First-principles data

compound	space group	functional	remark	result
orthorhombic CaZn3Al2	No. 63	DFT (r2SCAN)	-	ε′(633 nm) -6.6; optical dielectric constant (imaginary part, 633 nm) 43
tetragonal CaLaAlO4	No. 107	DFT (r2SCAN)	-	mean Bader charge on calcium atoms 1.58 e; mean Bader charge on lanthanum atoms 2.11 e; mean Bader charge on aluminum atoms 2.58 e; mean Bader charge on oxygen atoms -1.57 e
monoclinic KSc5S8	No. 12	DFT (r2SCAN)	-	energy spacing of the two uppermost valence bands 0.00 eV
hexagonal HfCr3Ge2	No. 194	DFT (r2SCAN)	-	atomic volume 15.4 Å^3/atom
hexagonal Zr2Co3Ga	No. 194	DFT (r2SCAN)	-	C_abs/V of a small sphere in water (400–700 nm) 12 μm²/μm³; C_abs/V of a small sphere in water (700–1350 nm) 3.8 μm²/μm³
Cu3NiCr8Se16	R3m	DFT (r2SCAN)	-	closest Ni–Se contact distance 2.34 Å; closest Cu–Se contact distance 2.37 Å; closest Cr–Se contact distance 2.51 Å
type-I clathrate Na4Si23	-	DFT (r2SCAN)	-	ε′(633 nm) 9.8; optical dielectric constant (imaginary part, 633 nm) 1.9
Y5GeBi4	I4/m	r²SCAN+rVV10	metallic, and in good metals electrons carry most of the heat	B/G 1.95; vl 3.73 km s⁻¹; vt 2.06 km s⁻¹; Debye velocity 2.29 km s⁻¹; Debye temperature 220 K; lower limit of lattice thermal conductivity 0.45 W/(m K)
monoclinic Li2Cr2O7·2H2O	No. 9	DFT (r2SCAN)	-	atomic volume 12.0 Å^3/atom
orthorhombic La2CuInSe5	No. 62	DFT (r2SCAN)	-	electric field gradient Vzz at Cu 2.25 ×10²¹ V/m²; ηQ(Cu) 0.58; magnitude of the Cu quadrupole coupling constant 12.0 MHz; position of the highest-frequency peak in the copper NQR spectrum 6.32 MHz; electric field gradient Vzz at In 3.29 ×10²¹ V/m²; ηQ(In) 0.22
monoclinic YPdZn	No. 12	DFT (r2SCAN)	-	avg. Bader vol. (Y) 16.0 Å3; avg. Bader vol. (Pd) 24.3 Å3; avg. Bader vol. (Zn) 18.2 Å3
monoclinic AuRuTe4	No. 10	r²SCAN+rVV10	-	n(Au 5d) per atom summed over filled states 9.5; DOS-weighted average of E − EF over occupied Au 5d states -4.82 eV; n(Ru 4d) per atom summed over filled states 7.5; DOS-weighted average of E − EF over occupied Ru 4d states -2.00 eV; n(Te 5s) per atom summed over filled states 1.9; DOS-weighted average of E − EF over occupied Te 5s states -11.48 eV
cubic SrSiF6	No. 225	DFT (r2SCAN)	-	avg. Bader vol. (Sr) 17.8 Å3; avg. Bader vol. (Si) 2.3 Å3; avg. Bader vol. (F) 16.1 Å3
tetragonal La2Rh3PtSn4	No. 115	DFT (r2SCAN)	-	electric field gradient Vzz at La 4.15 ×10²¹ V/m²; ηQ(La) 0.01; magnitude of the La quadrupole coupling constant 20.7 MHz; position of the highest-frequency peak in the lanthanum NQR spectrum 4.43 MHz
orthorhombic KPdPaTe3	No. 63	r²SCAN+rVV10	-	closest Pd–Te contact distance 2.69 Å; closest Pa–Te contact distance 2.99 Å; closest K–Te contact distance 3.49 Å
triclinic C9H11ClFNPd	No. 2	r²SCAN+rVV10	-	E_f -0.18 eV/atom